Simulation summary

We ran DFT (PBE) on orthorhombic NiCoFe2(110) surface (space group Pmmm) (4.1 Å thick layer) and found that its surface energy per unit area is 2.02 J/m^2. When monoclinic ordered W0.5Mo0.5Te2 (space group Cm) is calculated with PBE+D3(BJ) (remark: doubtful), the electron band mass is 0.46 m_0.